Calculated properties

low quartz (O₂Si), Hf–vacancy defect pair (Hf(Si)–V(O)), charge 0, atom: O with 1 Si at 1.61 Å and 1 Hf at 1.90 Å, 1.9 Å from the defect by PBEsol ΔSCF on r²SCAN geometries (remark: such values missed their lab check) -> O 1s core-level shift relative to the perfect crystal -0.69 eV
melt-quenched amorphous InGaZnO₄ (quench rate 3 K/ps), O atom (of a hydroxyl; neighbours Ga at 1.85 Å (which has 4 O), Ga at 2.14 Å (5 O); H at 0.992 Å; 0.99 Å from the defect) at interstitial H (charge +1; as a hydroxyl; nearest metals Ga at 2.3 Å, Ga at 2.6 Å, In at 2.8 Å, In at 3.1 Å and In at 3.1 Å) by r²SCAN ΔSCF (remark: a learned potential made the glass; without the cell's charged background, about 0.2 eV higher per unit of positive charge) -> O 1s BE shift vs. mean O BE of the defect-free film 1.44 eV
clean (100)-oriented TiN surface, O atom (bonded to Ru, and to Ti of the surface; one of 4 alike) of intact adsorbed RuO4, adsorbed at an areal density of 0.86/nm² by RPBE ΔSCF on r²SCAN+rVV10 geometries (remark: not checked against measurements; partly dissociated, with a bond stretched by over 18%) -> ΔBE(O 1s) vs. O bonded to Ru in RuO₄(g) (adsorbate-free surface work function Φ added) -7.15 eV
clean monoclinic HfO₂(1̄11) slab, O atom (bonded to 2 H, and to Hf of the surface; donating an H bond to O) of intact adsorbed H2O, adsorbed at an areal density of 0.76/nm² by PBEsol ΔSCF on r²SCAN+rVV10 geometries (remark: not checked against measurements; at best metastable, as a reacted form is lower) -> O 1s binding energy shift relative to O bonded to 2 H in gas-phase H₂O -1.73 eV
monoclinic HfO2(010) between W(110) electrodes, O atom (bonded to 4 Hf at 2.10 to 2.35 Å; 3.9 Å into the monoclinic HfO2(010) from the electrode's outer plane) in a stack by LAK ΔSCF on r²SCAN geometries (remark: atoms' shifts narrowly missed their lab check; one small model of the interface; the shift's zero is unsure by a few tenths of an eV) -> O 1s peak shift towards higher binding energy from the average position in monoclinic HfO₂(010) at 3 to 5.5 Å from the metal surface 0.26 eV
amorphous InGaZnO₄ capped with amorphous SiO₂, O atom (bonded to 2 Si at 1.64 to 1.66 Å and 1 In at 2.43 Å; 5.4 Å from the defect's centre; 3.0 Å into the amorphous SiO2 from the interface) at an O vacancy (charge 0; 1.3 Å into the amorphous InGaZnO4 from the interface) in a stack by HSE06 ΔSCF (remark: atoms' shifts narrowly missed their lab check; one small model of the interface; includes a wider rearrangement of the stack) -> O 1s core-level shift (CLS) referenced to the same atom in the defect-free cell 0.92 eV
adsorbate-free Ru(0001), O atom (bonded to C, and to Ru of the surface; one of 2 alike) of intact adsorbed RuCpEt(CO)2, adsorbed at an areal density of 0.99/nm² by RPBE ΔSCF on r²SCAN+rVV10 geometries (remark: not checked against measurements; at best metastable, as a reacted form is lower) -> core-level O 1s binding-energy shift (relative to O bonded to C in gaseous RuCpEt(CO)2, after adding the adsorbate-free surface's work function) -2.89 eV
amorphous In-Ga-Zn oxide (In:Ga:Zn = 5:1:3), O atom (of a hydroxyl; neighbours Zn at 2.03 Å (which has 4 O), In at 2.36 Å (6 O), In at 2.39 Å (6 O); H at 0.969 Å; 0.97 Å from the defect) at interstitial H (charge +1; as a hydroxyl; nearest metals Zn at 2.4 Å, In at 2.7 Å, Ga at 2.8 Å, In at 2.8 Å and Zn at 3.0 Å) by HSE06 ΔSCF on r²SCAN geometries (remark: a learned potential made the glass; without the cell's charged background, about 0.2 eV higher per unit of positive charge) -> O 1s BE shift vs. mean O BE of the defect-free film 1.71 eV
glassy In₂O₃, O atom (neighbours In at 2.05 Å (which has 4 O), In at 2.07 Å (5 O), In at 2.08 Å (5 O)), pristine, quenched model 2 by LAK ΔSCF on r²SCAN geometries (remark: not checked against measurements; a learned potential made the glass) -> O 1s BE shift vs. mean O BE of the defect-free film 0.00 eV
HfO₂ (monoclinic, (001) orientation) on SiO₂ (amorphous), O atom (bonded to 3 Hf at 2.04 to 2.13 Å; 2.6 Å from the defect's centre; 4.5 Å into the monoclinic HfO2 from the interface) at interstitial H (charge -1; 4.5 Å into the monoclinic HfO2 from the interface) in a stack by PBEsol ΔSCF on HSE06 geometries (remark: atoms' shifts narrowly missed their lab check; one small model of the interface) -> O 1s core-level shift (CLS) referenced to the same atom in the defect-free cell -0.20 eV, O 1s binding-energy shift excluding final-state screening, vs. the same atom with no defect -0.18 eV, screening part of the defect-induced O 1s core-level shift (same atom, with vs. without the defect) -0.02 eV
(001)Ge/SiO₂ structure, O atom (bonded to 2 Ge at 1.76 Å with an angle of 137°; 0.4 Å into the Ge from the interface) in a stack by PBEsol ΔSCF on HSE06 geometries (remark: atoms' shifts narrowly missed their lab check; one small model of the interface; includes this model's interface dipole) -> oxygen 1s binding energy minus its average over the interior of the amorphous SiO₂ layer -1.96 eV, ΔE_B(O 1s, initial state) relative to the amorphous SiO₂ interior mean 0.07 eV, final-state (relaxation) component of the O 1s chemical shift referenced to the mean peak position inside the amorphous SiO₂ -2.03 eV
amorphous 4:2:3 indium-gallium-zinc oxide, O atom (neighbours Zn at 1.90 Å (which has 4 O), Zn at 1.95 Å (4 O), In at 2.20 Å (5 O), In at 2.32 Å (6 O); 2.52 Å from the defect) at an O vacancy holding one H (charge -1; as H on metal; the missing O was bonded to 1 In, 1 Ga and 2 Zn; nearest metals In at 1.4 Å, In at 2.1 Å, In at 2.1 Å, Zn at 3.0 Å and Ga at 3.4 Å) by HSE06 ΔSCF on r²SCAN geometries (remark: not checked against measurements; a learned potential made the glass; metals trap two of the electrons, and in HSE06 such forms are almost never as stable as charge +1; without the cell's charged background, about 0.2 eV higher per unit of positive charge) -> O 1s BE shift vs. mean O BE of the defect-free film -0.69 eV
alpha-Al₂O₃, P incorporated on the Al sublattice (P(Al)), charge 0, atom: O with 3 Al at 1.78 to 1.92 Å, 2.4 Å from the defect by r²SCAN ΔSCF (remark: such values missed their lab check) -> O 1s core-level shift relative to the perfect crystal -1.10 eV, initial-state O 1s binding-energy shift with respect to the pristine crystal -0.87 eV, screening contribution to the O 1s binding-energy shift with respect to the pristine crystal -0.23 eV
amorphous Al2O3 on amorphous SiO2, O atom (bonded to 1 H at 0.97 Å, 1 Si at 1.74 Å and 1 Al at 1.82 Å; bonded to the added H; 1.2 Å into the amorphous SiO2 from the interface) at interstitial H (charge +1; 1.9 Å into the amorphous SiO2 from the interface) in a stack by HSE06 ΔSCF (remark: atoms' shifts narrowly missed their lab check; one small model of the interface; includes this model's interface dipole) -> O 1s core-electron binding energy shift (ΔCEBE), zeroed at the interior average of the amorphous Al₂O₃ film without the defect 4.05 eV
amorphous 4:1:1 indium-gallium-zinc oxide, O atom (neighbours Ga at 1.92 Å (which has 4 O), Ga at 1.96 Å (5 O), Zn at 1.99 Å (4 O), In at 2.27 Å (6 O)), pristine, quenched model 4 by LAK ΔSCF on r²SCAN geometries (remark: not checked against measurements; a learned potential made the glass) -> O 1s BE shift vs. mean O BE of the defect-free film 0.67 eV
amorphous In-Ga-Zn oxide (In:Ga:Zn = 1:4:1), O atom (of a hydroxyl; neighbours Ga at 1.97 Å (which has 5 O), Ga at 2.03 Å (5 O); H at 0.976 Å; 0.98 Å from the defect) at interstitial H (charge +1; as a hydroxyl; nearest metals Ga at 2.5 Å, Ga at 2.5 Å, Ga at 2.7 Å, Ga at 2.7 Å and Ga at 2.8 Å) by r²SCAN ΔSCF (remark: a learned potential made the glass; without the cell's charged background, about 0.2 eV higher per unit of positive charge) -> O 1s BE shift vs. mean O BE of the defect-free film 1.54 eV
amorphous 2:1:2 indium-gallium-zinc oxide, O atom (of a hydroxyl; neighbours Zn at 2.09 Å (which has 4 O), In at 2.19 Å (6 O), In at 2.20 Å (6 O); H at 0.998 Å; 1.0 Å from the defect) at interstitial H (charge +1; as a hydroxyl; nearest metals In at 2.6 Å, Zn at 2.7 Å, In at 2.7 Å, In at 2.7 Å and In at 2.8 Å) by HSE06 ΔSCF on r²SCAN geometries (remark: a learned potential made the glass; without the cell's charged background, about 0.2 eV higher per unit of positive charge) -> O 1s BE shift vs. mean O BE of the defect-free film 1.12 eV
amorphous 2:3:1 indium-gallium-zinc oxide, O atom (neighbours Ga at 1.90 Å (which has 5 O), In at 2.16 Å (5 O), In at 2.17 Å (6 O); 3.92 Å from the defect) at an O vacancy (charge 0; the missing O was bonded to 1 In and 2 Ga; nearest metals Ga at 1.4 Å, Ga at 1.7 Å, In at 2.3 Å, Ga at 3.5 Å and Zn at 3.6 Å) by HSE06 ΔSCF on r²SCAN geometries (remark: not checked against measurements; a learned potential made the glass) -> O 1s BE shift vs. mean O BE of the defect-free film -0.41 eV
hexagonal GeO₂, Al incorporated on the Ge sublattice (Al(Ge)), charge -1, atom: O with 1 Ge at 1.71 Å and 1 Al at 1.75 Å, 1.8 Å from the defect by r²SCAN ΔSCF (remark: such values missed their lab check) -> O 1s core-level shift relative to the perfect crystal -1.66 eV, initial-state O 1s binding-energy shift with respect to the pristine crystal -1.88 eV, screening contribution to the O 1s binding-energy shift with respect to the pristine crystal 0.22 eV
c-Si, F–O defect pair (Fᵢ–Oᵢ), charge +1, atom: O with 2 Si at 1.61 to 1.66 Å, part of the defect by HSE06 ΔSCF on r²SCAN geometries (remark: such values missed their lab check; one k-point can split like atoms by about 0.3 eV) -> O 1s core-level binding energy shift relative to interstitial O in charge state 0 0.89 eV
SiO2 on the polar faces of GaN, O atom (bonded to 3 Si at 1.72 to 1.81 Å; 4.6 Å from the defect's centre; 3.0 Å into the amorphous SiO2 from the interface at the Ga face (0001) of GaN) at an O vacancy (charge +2; 1.2 Å into the amorphous SiO2 from the interface at the Ga face (0001) of GaN) in a stack by r²SCAN ΔSCF on HSE06 geometries (remark: atoms' shifts narrowly missed their lab check; one small model of the interface; atoms move off their sites) -> O 1s core-electron binding energy shift (ΔCEBE), zeroed at the interior average of the amorphous SiO₂ film without the defect 2.55 eV
pristine (010) facet of Pnma NiSi (smallest lattice constant b), O atom (in C4H10AlO; bonded to C and Al, and to Si of the surface) of reacted AlMe2(OiPr) (split into C4H10AlO (on Ni and Si) and CH3 (on Si)), adsorbed at an areal density of 0.44/nm² by r²SCAN ΔSCF on r²SCAN+rVV10 geometries (remark: not checked against measurements; the thin slab distorts; the surface is metastable, as it has a lower form; other products may be lower) -> core-level O 1s binding-energy shift (relative to O bonded to C and Al in gaseous AlMe2(OiPr), after adding the adsorbate-free surface's work function) 0.46 eV, initial-state part of the O 1s shift (relative to O bonded to C and Al in gaseous AlMe2(OiPr), after adding the adsorbate-free surface's work function) 2.97 eV, final-state (screening) part of the O 1s shift (relative to O bonded to C and Al in gaseous AlMe2(OiPr), after adding the adsorbate-free surface's work function) -2.51 eV
SiO₂/Si(001) (model 4), O atom (bonded to 3 Si at 1.71 to 1.81 Å; 1.7 Å from the defect's centre; 2.8 Å into the amorphous SiO2 from the interface) at a Si dangling bond (backed by three O) (charge +1; 3.4 Å into the amorphous SiO2 from the interface) in a stack by HSE06 ΔSCF (remark: atoms' shifts narrowly missed their lab check; one small model of the interface) -> O 1s core-level shift (CLS) referenced to the same atom in the defect-free cell 3.09 eV
amorphous InGaZn₄O₇ capped with amorphous Al₂O₃, O atom (bonded to 1 Al at 1.84 Å, 1 Zn at 2.04 Å and 2 In at 2.23 to 2.49 Å; 3.9 Å from the defect's centre; 0.2 Å into the amorphous InGaZn4O7 from the interface) at an O vacancy with added 2 F (charge 0; 0.9 Å into the amorphous Al2O3 from the interface) in a stack by PBEsol ΔSCF on HSE06 geometries (remark: atoms' shifts narrowly missed their lab check; one small model of the interface) -> O 1s core-electron binding energy shift (ΔCEBE), zeroed at the interior average of the amorphous InGaZn₄O₇ film without the defect 0.30 eV, O 1s core-level shift in the initial-state approximation, relative to the average for atoms inside the amorphous InGaZn₄O₇ in the absence of the defect 0.09 eV, final-state shift ΔE_FS(O 1s) vs. the mean line inside a-InGaZn₄O₇ without the defect 0.21 eV